Simulation summary

According to r²SCAN+rVV10 shifted to the HSE06 gap, C7H7NO5S (space group No. 2) has a n(0) of 1.76, a high-frequency dielectric constant of 3.09, an index of refraction at 589 nm of 1.81, a double refraction at long wavelengths of 0.359, a birefringence at 589 nm of 0.412 and a V-number of 19.